When monoclinic Ge1 O12 Si4 Zr1 [C2] is calculated with DFT-PBEsol, the V/N is 14.2 Å^3/atom.